Calculated properties

HSE predicts that ordered YSb0.8P0.2 in I4/mmm has a calculated band-gap energy (incl. SOC) of 0.00 eV.